Calculated properties

[PBEsol+SOC] orthorhombic BrI2Ti (space group #40), ε_[010] = +3%, uniaxial (remark: doubtful: the k-mesh, or the interpolation on it, may be too coarse): magnetic moment per atom = 0.1 μB/atom
[rVV10] Fe7Ni2 (space group P-3m1), +3.6% biaxial strain in the (0001) plane, other dimensions held: magnetic moment per atom = 2.2 μB/atom